Simulation summary

* single-layer α-In$_{2}$Se$_{3}$-structured Ga$_{2}$Se$_{2}$Te with atomic planes Se/Ga/Se/Ga/Te from the bottom up, the polar form is the one with its fourfold metal below, lowest form kept from a search in a 2×2 cell, on the polar form's lattice, space group Cm: r2SCAN+rVV10 (remark: not checked against measurements; only roughly relaxed, and may have returned to the polar or another known form) magnitude of the electrostatic potential step across it 0.65 V, thickness between the outermost atomic planes 8.62 Å